TaIrO4 (C2/m), (100) surface, 5.9 Å film by sX-LDA → theoretical electronic band gap 2.6 eV